Computed values

formula	symmetry	case	functional	remark	result
hydroxylated α-quartz SiO2(0001) with 9.7 geminal Si–OH per nm²	-	band of the symmetric Si-O stretch of OH bonded to Si (2 modes per cell) at the reacting site before the step O-H* + HfCl4 → O-HfCl3* + HCl, 1.4 nm² cell	DFT (PBEsol)	not checked against measurements; less sure, as it couples to atoms that were held; rough, from few k-points	in-plane infrared intensity Ix + Iy per cell 170 km/mol
oxygen interstitial (O_i) in the vicinity of the SiO2–4H-SiC(11-20) interface	-	0.8 Å into the amorphous SiO2 from interface 1, bonded to 2 Si at charge 0, bonded to 2 Si at charge -2, Fermi level at the VBM of 4H-SiC, against O2 molecules	HSE06 hybrid DFT	one site in one model; includes a wider rearrangement of the stack; the defect moves or rebonds away from this site; not converged with the cell's size; its depth differs with its charge; not checked against measurements	formation energy for a defect charge of -2 3.39 eV
gallium nitride	-	P_N–F_i complex, net spin 1 μB at charge 0 and 0 μB at charge -1	HISS	one charge is never the lowest (negative U); this method missed its lab check	acceptor level (-1/0) above Ev 1.48 eV; acceptor level (-1/0) below Ec 2.58 eV
bare Ni(111)	-	ordered monolayer of the phosphonic acid C11H23O3P (R-PO(OH)2 → RPO3H* + ½ H2, R = undec-10-enyl), 3.21 molecules per nm², 1 per cell	rev-vdW-DF2	this kind of calculation missed its lab check; such tilts were far too large	chain tilt with respect to the substrate normal 58 deg
polar orthorhombic (Pca21) Hf0.5Zr0.5O2 with Tm on 6.25% of the cation sites and compensating vacancies on 1.56% of the O sites	-	stress-free, one quasi-random Hf15Zr15Tm2O63 cell, uniform polarization reversal through the tetragonal structure	r2SCAN+rVV10	4f levels left out	transition-state cell volume normalized per cation site 33.75 Å³; theoretical E_gap (at the transition state) 4.22 eV
CoCl2 on the Al/Co-terminated CoAl(110) surface at an initial Co adatom coverage of 17.6 nm⁻²	-	0.91 nm² cell	rev-vdW-DF2	it may split as it lands	net atoms-in-molecules (AIM) charge of the adsorbate -0.58 e; change in work function due to adsorption 0.11 eV; upper end of the adsorbate's harmonic vibrational spectrum 342 cm⁻¹
gaseous Cu(acac)(thf)	-	name: (acetylacetonato)(tetrahydrofuran)copper	PBE0-D3(BJ)//ωB97X-D3(BJ)	not checked against measurements; the ion is at best metastable	vertical detachment energy (VDE) of the anion as a loosely bound fragment complex 1.09 eV
monoclinic zirconia	P21/c, no. 14	Si_Zr–Ti_Zr complex, charge +1, spin 1/2, about C1 symmetry, nucleus: Zr with 7 O at 2.04 to 2.27 Å, 2.24 Å from the atom with the most spin	HSE06 hybrid DFT	a lower, rearranged state exists; the isotropic part lacks core polarization	⁹¹Zr anisotropic hyperfine coupling constant b (A∥ = a + 2b) 0.29 MHz
Co substituting for Al at the Σ5 (210)[001] symmetric tilt grain boundary in CsCl-type NiAl	-	5.45 solute atoms per nm²	r2SCAN + Landauer transport	this method missed its lab check on pure metals' clean boundaries; what a magnetic solute adds depends strongly on the functional; may not be converged	increase in resistance-area product over the clean boundary 0.402 fΩ m²; specific resistance (resistance × area) 1.22 fΩ m²; mean electron reflectance 55.4 %; area-normalized Landauer conductance 0.4539 ×10¹⁵ S/m²
single Pt adatom at a square-microfacet (A-type) step on the Ir(111) surface	-	-	transition-state theory on RPBE with r2SCAN+rVV10's prefactor	the same calculation in r2SCAN+rVV10 missed its lab check on barriers	hopping rate per path along the step edge, at its foot, at 25 °C 0.22 s⁻¹; hopping rate per path along the step edge, at its foot, at 100 °C 100 s⁻¹; hopping rate per path along the step edge, at its foot, at 250 °C 110000 s⁻¹; hopping rate per path along the step edge, at its foot, at 400 °C 5.2e+06 s⁻¹
4H-silicon carbide	-	defect pair of boron substituting for silicon and vanadium substituting for silicon, 4H polytype, charge 0, on the Si site with 4 C at 1.89 to 1.90 Å and the Si site with 4 C at 1.88 to 1.89 Å, atom: C with 1 B at 1.82 Å, 1 V at 1.90 Å and 2 Si at 1.90 Å, 1.8 Å from the defect	HSE06 ΔSCF on r2SCAN geometries	such values missed their lab check	ΔEB(C 1s) relative to the same site in the perfect lattice -0.09 eV; C 1s XPS chemical shift vs. the mean of all carbon sites in the defect-free crystal -0.11 eV
Cu2Al3	P-3m1, no. 164	free-standing (10-10) slab, 1.14 nm thick,, 10 atomic layers, both faces Al-terminated, 300 K, current along [1-210]	RPBE on rescaled r2SCAN geometries	not checked against measurements	conductance per unit width in the ballistic limit 8.89 G₀/nm; ballistic electrical conductance divided by cross-section area 0.595 ×10¹⁵ S/m²; ballistic G/A as a fraction of the bulk value 0.979; bulk-normalized conductivity (CRTA, same τ as bulk) 0.824